{"formula": "Pd3Ni7", "sg": "C2/m", "xc": "r2SCAN", "density of states within about 0.2 eV of the Fermi level [states/eV per atom]": 1.188, "spin polarisation near the Fermi level [%]": -77.58, "largest spin moment on one atom [μB]": 0.916}
{"formula": "Cr5W2", "sg": "I4/mmm", "xc": "r2SCAN", "density of states within about 0.2 eV of the Fermi level [states/eV per atom]": 0.655}
{"formula": "LiNbPt2", "sg": "P4/mmm", "xc": "r2SCAN", "density of states within about 0.2 eV of the Fermi level [states/eV per atom]": 0.589}
{"formula": "PdNi2", "sg": "P-3m1", "xc": "r2SCAN", "density of states within about 0.2 eV of the Fermi level [states/eV per atom]": 1.344, "mean Fermi velocity [10⁵ m/s]": 2.942, "spin polarisation near the Fermi level [%]": -78.71, "largest spin moment on one atom [μB]": 0.854}
{"formula": "D022 VNi3", "sg": "I4/mmm", "xc": "PBEsol+SOC", "density of states within about 0.2 eV of the Fermi level [states/eV per atom]": 0.669}
{"formula": "AuAg4", "sg": "I4/m", "xc": "BEEF-vdW", "density of states within about 0.2 eV of the Fermi level [states/eV per atom]": 0.271}
{"formula": "ZrSnSe4", "case": "free-standing 2D crystal, under an in-plane biaxial strain of +1%", "xc": "PBEsol", "density of states within about 0.2 eV of the Fermi level [states/eV per atom]": 0.209, "energy relative to the unstrained cell [meV/atom]": 1.648, "mean in-plane stress, positive in tension [N/m]": 0.668}
{"formula": "Ba2IrNiCd4", "sg": "Amm2", "xc": "PBEsol", "density of states within about 0.2 eV of the Fermi level [states/eV per atom]": 0.555}
{"formula": "Ti3Al7", "sg": "C2/m", "case": "-1.2% isotropic strain within the (001) plane", "xc": "OFR2", "density of states within about 0.2 eV of the Fermi level [states/eV per atom]": 0.465}
{"formula": "BaTaO3", "sg": "Pm-3m", "case": "fixed BaPuO3 cell", "xc": "r2SCAN", "density of states within about 0.2 eV of the Fermi level [states/eV per atom]": 0.326}
{"formula": "La2AuCu", "sg": "Pmc2_1", "xc": "HSE06", "density of states within about 0.2 eV of the Fermi level [states/eV per atom]": 0.434}
{"formula": "RuSi2", "sg": "P4/mmm", "xc": "LDA", "density of states within about 0.2 eV of the Fermi level [states/eV per atom]": 0.267, "mean Fermi velocity [10⁵ m/s]": 4.234, "shear modulus (Hill average) [GPa]": 104.8, "Young's modulus (Hill average) [GPa]": 266.9, "elastic constant C11 [GPa]": 360.0, "elastic constant C12 [GPa]": 82.36}
{"formula": "ordered HgS0.5Te0.5", "sg": "R3m", "xc": "r2SCAN", "density of states within about 0.2 eV of the Fermi level [states/eV per atom]": 0.061}
{"formula": "Co4PdRu3", "sg": "P-6m2", "xc": "OFR2", "remark": "not the ground state", "density of states within about 0.2 eV of the Fermi level [states/eV per atom]": 0.991, "spin polarisation near the Fermi level [%]": 5.07, "largest spin moment on one atom [μB]": 1.664}
{"formula": "ordered WGe0.5Sn1.5", "sg": "Cm", "case": "shear strain of +4.5% between the [010] and [001] directions", "xc": "revTPSS", "density of states within about 0.2 eV of the Fermi level [states/eV per atom]": 0.275}
{"formula": "Ag6HgGa", "sg": "P4/mmm", "xc": "LDA", "density of states within about 0.2 eV of the Fermi level [states/eV per atom]": 0.306}
{"formula": "α-Sr2VO4", "xc": "TPSS", "density of states within about 0.2 eV of the Fermi level [states/eV per atom]": 0.323, "spin polarisation near the Fermi level [%]": 86.48, "largest spin moment on one atom [μB]": 0.856}
{"formula": "W2Ru7Pt", "sg": "P3m1", "xc": "HSE06", "density of states within about 0.2 eV of the Fermi level [states/eV per atom]": 0.656}
{"formula": "ordered YP0.2As0.8", "sg": "Immm", "case": "fixed La5PAs4 cell", "xc": "AM05", "density of states within about 0.2 eV of the Fermi level [states/eV per atom]": 0.090}
{"formula": "Zr3Rh2PdAlIn2", "sg": "Amm2", "case": "-2% isotropic strain within the (001) plane", "xc": "BEEF-vdW", "density of states within about 0.2 eV of the Fermi level [states/eV per atom]": 0.523}
{"formula": "Co2Pt7", "sg": "P-31m", "xc": "LDA", "density of states within about 0.2 eV of the Fermi level [states/eV per atom]": 1.126, "spin polarisation near the Fermi level [%]": -36.32, "largest spin moment on one atom [μB]": 2.019}
{"formula": "TiMo2TaSi4", "sg": "Pmm2", "xc": "AM05", "remark": "doubtful", "density of states within about 0.2 eV of the Fermi level [states/eV per atom]": 0.438}
{"formula": "HfN", "sg": "P-62m", "xc": "PBEsol", "density of states within about 0.2 eV of the Fermi level [states/eV per atom]": 0.612}
{"formula": "rhombohedral As", "case": "uniaxial [11-20] strain of +4.5%, laterally clamped", "xc": "HSE06+D3(BJ)", "remark": "doubtful: the k-mesh, or the interpolation on it, may be too coarse", "density of states within about 0.2 eV of the Fermi level [states/eV per atom]": 0.046}
{"formula": "YAu2Zn5", "sg": "Immm", "case": "+0.75% isotropic strain within the (001) plane", "xc": "PBEsol", "density of states within about 0.2 eV of the Fermi level [states/eV per atom]": 0.360, "energy relative to the unstrained cell [meV/atom]": 0.583, "mean in-plane stress, positive in tension [GPa]": 0.813}
{"formula": "orthorhombic perovskite SrMoO3", "sg": "Imma", "xc": "r2SCAN+SOC", "remark": "doubtful", "density of states within about 0.2 eV of the Fermi level [states/eV per atom]": 0.404}
{"formula": "W2RuPd2Si4", "sg": "P3m1", "case": "fixed W2RuNi2Si4 cell", "xc": "r2SCAN", "density of states within about 0.2 eV of the Fermi level [states/eV per atom]": 0.396, "shear modulus (Hill average) [GPa]": 56.26, "Young's modulus (Hill average) [GPa]": 158.6, "elastic constant C11 [GPa]": 370.1, "elastic constant C12 [GPa]": 252.8, "elastic constant C13 [GPa]": 252.8}
{"formula": "SbGa4PAs4", "sg": "R3m", "xc": "PBEsol", "density of states within about 0.2 eV of the Fermi level [states/eV per atom]": 0.336}
{"formula": "InGeP", "sg": "P6_3mc", "xc": "PBEsol+SOC", "density of states within about 0.2 eV of the Fermi level [states/eV per atom]": 0.393}
{"formula": "LaLu5IrSe2", "sg": "Amm2", "case": "fixed LaLu5IrTe2 cell", "xc": "MS-PBEl", "density of states within about 0.2 eV of the Fermi level [states/eV per atom]": 0.843}
{"formula": "YFe2NiGa4", "sg": "R-3m", "xc": "r2SCAN+rVV10", "density of states within about 0.2 eV of the Fermi level [states/eV per atom]": 0.454, "spin polarisation near the Fermi level [%]": -12.03, "largest spin moment on one atom [μB]": 2.579}
{"formula": "TaTi2S2Se4", "sg": "Cm", "case": "-0.5% biaxial strain in the (001) plane", "xc": "rVV10", "density of states within about 0.2 eV of the Fermi level [states/eV per atom]": 0.470, "energy relative to the unstrained cell [meV/atom]": 0.446, "mean in-plane stress, positive in tension [GPa]": -0.679}